Computed values

Crystal  Space group  Method  Average distance from K to its 13 nearest neighbors [Å]  Average distance from Rb to its 13 nearest neighbors [Å]
ordered Rb0.25K0.25Na0.5Mg0.25Zn0.75P  No. 8  DFT-r2SCAN  3.597  3.613